Calculations on ReNi7 [Fm-3m] with LDA (VWN) yield a calculated bandgap energy of 0.00 eV.
With hybrid DFT (HSE06), we obtain for Mn2Ni4PtPd [Pmmm] (+0.75% biaxial strain in the (001) plane) a calculated bandgap energy of 0.00 eV.